Calculated properties

crystal & symmetry & functional & remark & highest-frequency Γ mode without LO–TO splitting [cm⁻¹] \\
\hline
K3MoO3F3 & R3 & DFT-PBEsol & without LO-TO splitting & 889 \\